First-principles data

Q: What does PET-MAD-S 1.6 (machine-learned potential) give for ordered ZnS₀.₄Se₀.₂Te₀.₄ [Cm]?
A: The lowest ω_opt(Γ) (< 0 if imaginary) is 54.95 cm-1.

Q: What does rVV10 give for MgMoF₆ [C2/m]?
A: The lowest ω_opt(Γ) (< 0 if imaginary) is -73.45 cm-1.